Calculated properties

When the Al(Zr)-W(Hf) complex in ordered Hf0.5Zr0.5O2 (space group Pc) (polar orthorhombic phase, Hf and Zr in alternate (001) planes, charge -2, spin 3/2, about C1 symmetry, nucleus: W with 6 O at 2.08 to 2.24 Å, part of the defect and with the most spin) is calculated with PBEsol on HSE06 geometries (remark: transition-metal guests' couplings missed their lab check; much of the isotropic part may be the PAW potential's error; the PAW potential made test molecules' isotropic parts too large; the orbital term is left out, and may be large; the isotropic part lacks core polarization), the isotropic ¹⁸³W hyperfine coupling a is -73.8 MHz.